(011)-oriented orthorhombic Ba₂Pd₂Sn surface in Immm; r²SCAN+rVV10; specific surface energy: 0.71 J m-2
(0001)-oriented rhombohedral SrSn₃Se₄ surface in R3̄m; r²SCAN+rVV10; specific surface energy: 0.38 J m-2
(114)-oriented tetragonal Mg₄Te₃Se surface in P4̄m2; r2SCAN; specific surface energy: 0.40 J m-2
(010)-oriented orthorhombic Sc₅Ga₂O₂ surface in Imma; r2SCAN; specific surface energy: 0.99 J m-2
(201)-oriented tetragonal Mg₂MnPd₆ surface in P4₂/mnm; r2SCAN; specific surface energy: 1.50 J m-2
(112)-oriented orthorhombic Mn₂CoGe surface in Imm2; r2SCAN; specific surface energy: 1.20 J m-2
(100)-oriented monoclinic Na₃GeTe₃ surface in P2₁/c; r2SCAN; specific surface energy: 0.23 J m-2
SrCuGe in P-6m2, (10-12) surface; r2SCAN; specific surface energy: 0.98 J m-2
(101̄1)-oriented wurtsalt ZnZrN₂ surface in P3m1; r²SCAN+rVV10 (remark: may be polar); specific surface energy: 1.86 J m-2
(001)-oriented monoclinic Ce₅Nb₂O₁₂ surface in C2/m; r2SCAN; specific surface energy: 1.13 J m-2
(100)-oriented orthorhombic SmAuGa surface in Pnma; r2SCAN; specific surface energy: 1.34 J m-2
(104)-oriented tetragonal Sc₃Mg₂Pd₃ surface in P4/mmm; r2SCAN; specific surface energy: 1.18 J m-2
(110)-oriented tetragonal Ba₄ZrNb₉O₁₈ surface in I4/mmm; r2SCAN; specific surface energy: 1.34 J m-2
(310)-oriented monoclinic HfZr₄N surface in C2/c; r2SCAN; specific surface energy: 2.03 J m-2
(201̄)-oriented triclinic Hg₂ReO₅ surface in P1̄; r²SCAN+rVV10; specific surface energy: 0.40 J m-2
(11̄0)-oriented triclinic Ca₄MgAl₂Si₃O₁₄ surface in P1; r2SCAN (remark: perhaps lowered by a distortion); specific surface energy: 1.14 J m-2
(112̄1)-oriented C40 tantalum disilicide surface in P6₄22; r2SCAN; specific surface energy: 2.10 J m-2
(111)-oriented orthorhombic CuPS surface in Pnma; r²SCAN+rVV10; specific surface energy: 0.76 J m-2
trigonal potassium scandium tungstate (KScW₂O₈) in P3̄m1, (101̄3) face; r²SCAN+rVV10; specific surface energy: 0.50 J m-2
(001)-oriented orthorhombic Hf₂ZrN₄ surface in Pnma; r2SCAN; specific surface energy: 1.47 J m-2
(210)-oriented tetragonal Zr₆C₂N surface in P4₂/mnm; r2SCAN; specific surface energy: 1.94 J m-2
(331)-oriented cubic Au₂MnAl surface in Fm3̄m; r2SCAN; specific surface energy: 1.09 J m-2
(221̄)-oriented monoclinic Cd₂ZnS₃ surface in Cc; r²SCAN+rVV10; specific surface energy: 0.76 J m-2
Fe2GeO5 in P-1, (101) surface; r²SCAN+U; specific surface energy: 1.09 J m-2